Computed values

Task: estimate the r²SCAN result for Zr2PdAu (space group Fm-3m).
Answer: D(E) averaged from about 0.2 eV below to about 0.2 eV above E_F 1.125 states/eV per atom and avg. Fermi velocity v_F 4.113 10⁵ m/s